1. jeppeite (potassium hexatitanate), element: O, site: O7: BSE on r2SCAN BSE core-exciton binding energy of the first O K-edge peak 1.0 eV, X-ray linear dichroism (XLD) at the oxygen K edge 2.30 Mb
2. Ba4CaCu2O6(CO3) (space group Amm2, no. 38), element: O, site: O6: BSE on r2SCAN BSE core-exciton binding energy of the first O K-edge peak 2.1 eV, X-ray linear dichroism (XLD) at the oxygen K edge 4.86 Mb
3. orthorhombic strontium bismuth tantalate (space group Cmc21, no. 36), element: O, site: O3: BSE on r2SCAN BSE core-exciton binding energy of the first O K-edge peak -0.4 eV, X-ray linear dichroism (XLD) at the oxygen K edge 2.53 Mb
4. Ruddlesden–Popper Sr3Ti2O7 (space group I4/mmm, no. 139), element: O, site: O1: BSE on r2SCAN BSE core-exciton binding energy of the first O K-edge peak 0.1 eV, X-ray linear dichroism (XLD) at the oxygen K edge 2.57 Mb
5. alpha-bismuth oxide, element: O, site: O2: BSE on r2SCAN BSE core-exciton binding energy of the first O K-edge peak -0.3 eV, X-ray linear dichroism (XLD) at the oxygen K edge 1.74 Mb
6. Ta3O7F (space group Cmmm, no. 65), element: O, site: O2: BSE on r2SCAN BSE core-exciton binding energy of the first O K-edge peak 0.0 eV, X-ray linear dichroism (XLD) at the oxygen K edge 4.08 Mb
7. Ti3Sn7O20 (space group Cmmm, no. 65), element: O, site: O1: BSE on r2SCAN BSE core-exciton binding energy of the first O K-edge peak -1.6 eV, X-ray linear dichroism (XLD) at the oxygen K edge 2.49 Mb
8. huntite-type yttrium gallium borate, element: O, site: O2: BSE on r2SCAN BSE core-exciton binding energy of the first O K-edge peak 0.6 eV, X-ray linear dichroism (XLD) at the oxygen K edge 2.70 Mb
9. Al4TiO8 (space group C2/m), element: O, site: O4: BSE on r2SCAN BSE core-exciton binding energy of the first O K-edge peak 1.6 eV, X-ray linear dichroism (XLD) at the oxygen K edge 2.12 Mb
10. Sc3AlO6 (space group R-3, no. 148), element: O, site: O2: BSE on r2SCAN BSE core-exciton binding energy of the first O K-edge peak 1.2 eV, X-ray linear dichroism (XLD) at the oxygen K edge 0.69 Mb